DFT results

LuBa$_2$AsO$_6$ (Fm$\bar{3}$m); DFT-PBEsol; Poisson's ratio (Voigt–Reuss–Hill average): 0.244; isotropic aggregate V$_P$: 6.042 km s⁻¹; v$_t$ (polycrystal): 3.516 km s⁻¹; θ$_D$ from the mean sound velocity: 490.4 K
ordered BaSn$_{0.5}$Ge$_{0.5}$ (Amm2); DFT-PBEsol; Poisson's ratio (Voigt–Reuss–Hill average): 0.272; isotropic aggregate V$_P$: 3.173 km s⁻¹; v$_t$ (polycrystal): 1.776 km s⁻¹; θ$_D$ from the mean sound velocity: 180.1 K